Simulation summary

At the r2SCAN level, YRh2GaGe (P4/nmm) (on the lattice of YRh2GaSi) shows an elastic tensor component C33 of 217.4 GPa, an elastic tensor component C44 of 44.65 GPa, a Hill-averaged Poisson ratio of 0.395, an aggregate compressional wave velocity V_P of 5.133 km s⁻¹, a transverse elastic wave velocity in the polycrystal of 2.143 km s⁻¹ and a Θ_D (elastic) of 281.1 K. At the PBEsol level, SrCuIn3 (I4mm) shows an elastic tensor component C33 of 81.14 GPa, an elastic tensor component C44 of 29.63 GPa, a Hill-averaged Poisson ratio of 0.291, an aggregate compressional wave velocity V_P of 3.622 km s⁻¹, a transverse elastic wave velocity in the polycrystal of 1.966 km s⁻¹ and a Θ_D (elastic) of 225.8 K. At the WC level, Ca2 O4 Sn1 (I4/mmm, tetragonal) (at p = 16 GPa) shows an elastic tensor component C33 of 369.3 GPa, an elastic tensor component C44 of 62.70 GPa, a Hill-averaged Poisson ratio of 0.312, an aggregate compressional wave velocity V_P of 7.892 km s⁻¹, a transverse elastic wave velocity in the polycrystal of 4.124 km s⁻¹ and a Θ_D (elastic) of 590.2 K. At the r2SCAN level, Sb2 Si1 Zr6 (P-62m, hexagonal) shows an elastic tensor component C33 of 191.9 GPa, an elastic tensor component C44 of 72.99 GPa, a Hill-averaged Poisson ratio of 0.271, an aggregate compressional wave velocity V_P of 5.497 km s⁻¹, a transverse elastic wave velocity in the polycrystal of 3.082 km s⁻¹ and a Θ_D (elastic) of 365.9 K. According to HSE06, Nb3Mo2Al (P4/mmm) has an elastic tensor component C33 of 308.7 GPa, an elastic tensor component C44 of 71.86 GPa, a Hill-averaged Poisson ratio of 0.309, an aggregate compressional wave velocity V_P of 6.186 km s⁻¹, a transverse elastic wave velocity in the polycrystal of 3.251 km s⁻¹ and a Θ_D (elastic) of 424.2 K. According to PBEsol, La2 O2 Sb2 Ti1 Zn1 (P-4m2, tetragonal) has an elastic tensor component C33 of 86.52 GPa, an elastic tensor component C44 of 35.39 GPa, a Hill-averaged Poisson ratio of 0.285, an aggregate compressional wave velocity V_P of 4.325 km s⁻¹, a transverse elastic wave velocity in the polycrystal of 2.373 km s⁻¹ and a Θ_D (elastic) of 286.6 K. According to r²SCAN+D3(BJ), C1 Te2 (P42/mnm, tetragonal) (at p = 0.5 GPa) has an elastic tensor component C33 of 12.85 GPa, an elastic tensor component C44 of 5.24 GPa and a Hill-averaged Poisson ratio of 0.360. At the PBEsol level, Al1 Mo8 (I4/mmm, tetragonal) shows an elastic tensor component C33 of 454.8 GPa, an elastic tensor component C44 of 104.2 GPa, a Hill-averaged Poisson ratio of 0.307, an aggregate compressional wave velocity V_P of 6.468 km s⁻¹, a transverse elastic wave velocity in the polycrystal of 3.415 km s⁻¹ and a Θ_D (elastic) of 458.8 K. According to r2SCAN, Al1 Ni2 Pt1 Sc4 (R-3m, rhombohedral) has an elastic tensor component C33 of 166.8 GPa, an elastic tensor component C44 of 38.78 GPa, a Hill-averaged Poisson ratio of 0.336, an aggregate compressional wave velocity V_P of 5.145 km s⁻¹, a transverse elastic wave velocity in the polycrystal of 2.560 km s⁻¹ and a Θ_D (elastic) of 331.2 K. According to PBEsol, Rh4 Sb1 Zn3 (I4/mmm, tetragonal) has an elastic tensor component C33 of 292.1 GPa, an elastic tensor component C44 of 99.02 GPa, a Hill-averaged Poisson ratio of 0.313, an aggregate compressional wave velocity V_P of 5.365 km s⁻¹, a transverse elastic wave velocity in the polycrystal of 2.799 km s⁻¹ and a Θ_D (elastic) of 387.4 K. At the PBEsol level, Cu1 In1 S1 Te1 (R3m, rhombohedral) shows an elastic tensor component C33 of 96.39 GPa, an elastic tensor component C44 of 17.59 GPa, a Hill-averaged Poisson ratio of 0.382, an aggregate compressional wave velocity V_P of 3.798 km s⁻¹, a transverse elastic wave velocity in the polycrystal of 1.661 km s⁻¹ and a Θ_D (elastic) of 190.0 K. According to PBEsol, Ti3RuZn2 (P4/mmm) has an elastic tensor component C33 of 180.8 GPa, an elastic tensor component C44 of 89.24 GPa, a Hill-averaged Poisson ratio of 0.297, an aggregate compressional wave velocity V_P of 5.944 km s⁻¹, a transverse elastic wave velocity in the polycrystal of 3.193 km s⁻¹ and a Θ_D (elastic) of 434.1 K. At the r2SCAN level, Au3 Li4 Sb1 (I4/mmm, tetragonal) shows an elastic tensor component C33 of 76.35 GPa, an elastic tensor component C44 of 38.47 GPa, a Hill-averaged Poisson ratio of 0.301, an aggregate compressional wave velocity V_P of 3.074 km s⁻¹, a transverse elastic wave velocity in the polycrystal of 1.641 km s⁻¹ and a Θ_D (elastic) of 216.1 K. At the r2SCAN level, Bi1 Ca2 La1 O6 (R-3, rhombohedral) shows an elastic tensor component C33 of 158.0 GPa, an elastic tensor component C44 of 55.99 GPa, a Hill-averaged Poisson ratio of 0.285, an aggregate compressional wave velocity V_P of 5.812 km s⁻¹, a transverse elastic wave velocity in the polycrystal of 3.189 km s⁻¹ and a Θ_D (elastic) of 424.8 K. At the PBEsol level, Co5 Mo1 Rh1 Ta1 (P4/mmm, tetragonal) shows an elastic tensor component C33 of 427.1 GPa, an elastic tensor component C44 of 195.9 GPa, a Hill-averaged Poisson ratio of 0.267, an aggregate compressional wave velocity V_P of 6.456 km s⁻¹, a transverse elastic wave velocity in the polycrystal of 3.641 km s⁻¹ and a Θ_D (elastic) of 529.3 K. At the HSE06 level, Co2AlSn2 (P-3m1) shows an elastic tensor component C33 of 262.9 GPa, an elastic tensor component C44 of 82.17 GPa, a Hill-averaged Poisson ratio of 0.288, an aggregate compressional wave velocity V_P of 5.469 km s⁻¹, a transverse elastic wave velocity in the polycrystal of 2.983 km s⁻¹ and a Θ_D (elastic) of 397.0 K. According to PBEsol, Mn1 O6 S1 Sr1 (P312, trigonal) has an elastic tensor component C33 of 165.3 GPa, an elastic tensor component C44 of 49.24 GPa, a highest spin moment of any atom of 2.446 μ_B, a Hill-averaged Poisson ratio of 0.291, an aggregate compressional wave velocity V_P of 7.018 km s⁻¹ and a transverse elastic wave velocity in the polycrystal of 3.809 km s⁻¹. According to r2SCAN, Al4 Cu3 Ru1 (P4/mmm, tetragonal) has an elastic tensor component C33 of 190.3 GPa, an elastic tensor component C44 of 114.2 GPa, a Hill-averaged Poisson ratio of 0.322, an aggregate compressional wave velocity V_P of 6.118 km s⁻¹, a transverse elastic wave velocity in the polycrystal of 3.134 km s⁻¹ and a Θ_D (elastic) of 444.8 K. At the HSE06 level, Cr1 Fr1 S2 (R-3m, rhombohedral) shows an elastic tensor component C33 of 112.7 GPa, an elastic tensor component C44 of 31.24 GPa, a highest spin moment of any atom of 3.099 μ_B, a Hill-averaged Poisson ratio of 0.232, an aggregate compressional wave velocity V_P of 4.195 km s⁻¹ and a transverse elastic wave velocity in the polycrystal of 2.478 km s⁻¹. According to r2SCAN, delafossite CuScO2 (R-3m) has an elastic tensor component C33 of 395.3 GPa, an elastic tensor component C44 of 20.89 GPa, a Hill-averaged Poisson ratio of 0.352, an aggregate compressional wave velocity V_P of 6.857 km s⁻¹, a transverse elastic wave velocity in the polycrystal of 3.280 km s⁻¹ and a Θ_D (elastic) of 470.6 K. According to r2SCAN, Al2 Cd1 O4 (P-42m, tetragonal) has an elastic tensor component C33 of 183.3 GPa, an elastic tensor component C44 of 31.76 GPa and a Hill-averaged Poisson ratio of 0.345. According to LDA, Cs3RbS2 (P-4m2) has an elastic tensor component C33 of 33.62 GPa, an elastic tensor component C44 of 3.50 GPa, a Hill-averaged Poisson ratio of 0.379, an aggregate compressional wave velocity V_P of 2.711 km s⁻¹, a transverse elastic wave velocity in the polycrystal of 1.197 km s⁻¹ and a Θ_D (elastic) of 118.1 K. At the PBEsol level, CsScS2 (P63/mmc) (on the lattice of CsTmS2) shows an elastic tensor component C33 of 75.69 GPa, an elastic tensor component C44 of 20.84 GPa, a Hill-averaged Poisson ratio of 0.211, an aggregate compressional wave velocity V_P of 4.161 km s⁻¹, a transverse elastic wave velocity in the polycrystal of 2.517 km s⁻¹ and a Θ_D (elastic) of 274.6 K. At the PBEsol level, C2 Ca1 Co1 Fe1 (I-4m2, tetragonal) shows an elastic tensor component C33 of 185.6 GPa, an elastic tensor component C44 of 41.93 GPa, a Hill-averaged Poisson ratio of 0.252, an aggregate compressional wave velocity V_P of 6.946 km s⁻¹, a transverse elastic wave velocity in the polycrystal of 4.000 km s⁻¹ and a Θ_D (elastic) of 589.9 K.